DFT results

At the r²SCAN + spin-orbit coupling + Boltzmann transport level, RuSb [Pnma] (remark: the same calculation in r2SCAN missed its lab check; the mean free path is too short for Boltzmann transport to be reliable) shows a phonon-limited resistivity at 673 K (along a) of 227 μΩ cm, a phonon-limited resistivity at 673 K (along b) of 80.0 μΩ cm, a phonon-limited resistivity at 673 K (along c) of 164 μΩ cm and a phonon-limited resistivity at 673 K (averaged over directions) of 131 μΩ cm.
At the r²SCAN level, a vacancy of Al in α-Al2O3 [R-3c] (in its lowest form at each charge) (remark: the supercell may bias an open shell's anisotropy; not checked against measurements) shows a slope of the formation energy with tensile biaxial strain in the (001) plane (charge -1, Fermi level at the valence band top) of -119 meV/%, a slope of the formation energy with tensile strain under uniaxial stress along [100] (charge -1, Fermi level at the valence band top, minimum over orientations) of -42 meV/% and a slope of the formation energy with tensile strain under uniaxial stress along [100] (charge -1, Fermi level at the valence band top, maximum over orientations) of -42 meV/%.
At the transition-state theory with Eckart tunneling on ωB97M-V//ωB97X-D3(BJ) level, the gas-phase silylation Co(tmeda)Cl2 + SiH4 → Co(tmeda)(SiH3)Cl + HCl (tmeda: tetramethylethylenediamine) (remark: not checked against measurements) shows a log10 of the rate constant in cm³ molecule⁻¹ s⁻¹ (100 °C, high-pressure limit) of -36.2, a log10 of the rate constant in cm³ molecule⁻¹ s⁻¹ (200 °C, high-pressure limit) of -31.3, a log10 of the rate constant in cm³ molecule⁻¹ s⁻¹ (300 °C, high-pressure limit) of -28.1 and a log10 of the rate constant in cm³ molecule⁻¹ s⁻¹ (400 °C, high-pressure limit) of -25.8.
According to r²SCAN with HSE06 band edges + a hydrogenic model with r²SCAN's band mass, B_O in cubic TiSrO3 [Pm-3m, #221] (remark: the host's gap is unsure) has a transition level above valence band (+1/0) of 3.33 eV and a transition level below conduction band (+1/0) of 0.00 eV.